First-principles data

Formula & Symmetry & Method & Cell volume per atom [Å³ per atom] \\
\hline
Ca2Pd3Pt & R-3m & r2SCAN & 18.7 \\
Cs$_{3}$Y$_{3}$PuS$_{8}$ (cesium yttrium plutonium sulfide) & R$\bar{3}$m & r2SCAN+rVV10 & 30.4 \\
Sc$_{3}$RuAl$_{3}$Si$_{2}$ (scandium ruthenium aluminum silicide) & P$\bar{6}$2m & r2SCAN & 17.1 \\
Mg$_{3}$Pd$_{12}$Pt intermetallic & P4/mmm & r2SCAN & 15.1 \\
BaS$_{2}$SeTi & P4/mmm & r2SCAN & 23.6 \\
Ag$_{6}$Au$_{5}$Zn intermetallic & C2/m & r2SCAN & 17.1 \\
CsK$_{2}$AgCl$_{4}$ (cesium potassium silver chloride) & Cmcm & r2SCAN+rVV10 & 31.3 \\
C$_{17}$H$_{16}$HgO$_{2}$S$_{2}$ & P2$_{1}$ & r2SCAN+rVV10 & 10.2 \\
LiAgPd$_{2}$F$_{8}$ (lithium silver palladium fluoride) & Cmmm & r2SCAN & 13.1 \\
Na$_{4}$Np$_{3}$VS$_{8}$ (sodium neptunium vanadium sulfide) & R$\bar{3}$m & r2SCAN & 22.5 \\
EuAl2As2O7 & R32 & r2SCAN & 15.3 \\
Cu3Zn & Imm2 & r2SCAN & 11.9 \\
YAu$_{4}$Ge$_{2}$ (yttrium gold germanide) & Cmmm & r2SCAN & 19.3 \\
AgCu$_{3}$Co$_{4}$O$_{12}$ (silver copper cobalt oxide) & Im$\bar{3}$ & r2SCAN+U & 8.9 \\
Mg3CoO4 & Cmmm & r2SCAN+U & 9.4 \\
Li$_{4}$CdAl$_{3}$ intermetallic & P$\bar{4}$m2 & r2SCAN & 16.4 \\
O$_{7}$V$_{2}$Yb$_{2}$ pyrochlore & - & r2SCAN+U & 11.1 \\
NiRhSn$_{2}$ intermetallic & Pnnm & r2SCAN & 18.2 \\
Ti$_{3}$TaAl$_{2}$ intermetallic & P$\bar{3}$m1 & r2SCAN & 16.5 \\
Ti$_{8}$PtAu$_{3}$ intermetallic & P4/mmm & r2SCAN & 16.8 \\
RbBi$_{4}$S$_{6}$ (rubidium bismuth sulfide) & Cmcm & r2SCAN+rVV10 & 26.9 \\
Sr3Al2NpO9 & P-3m1 & r2SCAN & 12.2 \\
Cs$_{2}$F$_{8}$P & C2/m & r2SCAN & 21.3 \\
MnPd$_{12}$Sb$_{3}$ (manganese palladium antimonide) & P4/mmm & r2SCAN & 15.9 \\
InTaSe$_{4}$ (indium tantalum selenide) & C2/m & r2SCAN+rVV10 & 25.0 \\
Ca$_{3}$SeTe$_{2}$ & Immm & r2SCAN+rVV10 & 29.9 \\
B$_{2}$Fe$_{5}$Sc$_{2}$Si & Pbam & r2SCAN & 11.4 \\
Ce$_{2}$NO & R$\bar{3}$m & r2SCAN & 16.1 \\
Ca$_{6}$GaGe$_{2}$ (calcium gallium germanide) & Immm & r2SCAN & 29.3 \\
Y2PdPt3Si4 & P-4m2 & r2SCAN & 17.1 \\
CsK3I4 & P2/c & r2SCAN+rVV10 & 46.4 \\
Sr2Ca3Ga4 & P21/c & r2SCAN & 30.2 \\